DFT results

Formula  Space group  System  Functional  Remark  Result
WO₂ (tungsten(IV) oxide)  -  two-dimensional structure, two layers, turned 180°, O over O  PBE0@PBE  -  electron affinity 4.23 eV
SnPtSe₂S₂  P2/m, monoclinic  4 + 4 superlattice  rev-vdW-DF2  -  electron effective mass 0.33 m_e
HfZrCN  Pm, monoclinic  2 + 2 superlattice  PBEsol  -  density 10.18 g/cm³; mean distance to the nearest neighbour 2.263 Å; lattice constant a 5.628 Å; lattice constant b 3.246 Å; lattice constant c 10.73 Å; β of the conventional cell 100.1 °
Mg6SSe5  Cm  -  LDA  doubtful: it includes the strain energy of another functional's geometry  formation energy -1.32 eV/atom